First-principles data

compound; symmetry; case; functional; V/N [A^3/atom]
Pb1 Rh2 Sn3; Fmm2, orthorhombic; under 6 GPa pressure; r2SCAN+SOC; 19.4